DFT results

TaTi2HfSi8 [Pm] by DFT (PBEsol) → DOS near EF (about ±0.4 eV) 0.369 states/eV per atom
AlCo8Ta3 [C2/m], 3 GPa by PW91 → DOS near EF (about ±0.4 eV) 0.672 states/eV per atom
NbZrHf4N6 [P3m1], biaxial ε∥ = +3%, (0001) plane by SCAN → DOS near EF (about ±0.4 eV) 0.314 states/eV per atom
ZrGe2SiSe8 [Imm2], 4 GPa by optB88-vdW → DOS near EF (about ±0.4 eV) 0.501 states/eV per atom